compound  symmetry  method  remark  energy of formation [eV per atom]
CsYTe3O8  R-3  vdW-DF2  -  -1.89
monoclinic Ag7PbP3S12  P21/c  revPBE  it relaxed far from the starting structure  -0.20